## ordered Na1.5Li0.5PtO3 (space group C2/m, #12)
r²SCAN results
bandgap (r2SCAN, SOC not included): 2.24 eV